Simulation summary

## Au5 Cu6 Ni1 (Cmmm)
r²SCAN results
product of resistivity and electron mean free path along the least favourable axis: 11.9 ×10⁻¹⁶ Ω m²

## Ho1 Rb2 S4 Y1 (P2/m)
r2SCAN+rVV10 shifted to the HSE06 gap results
n(0): 2.14
high-frequency dielectric constant: 4.60
real refractive index (589 nm): 2.24
zero-frequency electronic birefringence Δn(0): 0.081
double refraction for 589 nm light: 0.102
Abbe's number: 16

## Ir1 Pd2 Y3 (Cmmm)
r²SCAN results
Y 4d orbital occupancy per atom: 2.0
occupied Y 4d band centre relative to EF: -2.67 eV
Ir 5d orbital occupancy per atom: 8.1
occupied Ir 5d band centre relative to EF: -2.62 eV
Pd 4d orbital occupancy per atom: 9.3
occupied Pd 4d band centre relative to EF: -3.39 eV

## Br1 Cs1 O3 U1 (P2₁/m)
r2SCAN+rVV10 results
C44: 18.2 GPa
C55: 6.6 GPa
C66: 21.6 GPa
C15: -0.9 GPa
C25: 3.7 GPa
C35: -0.1 GPa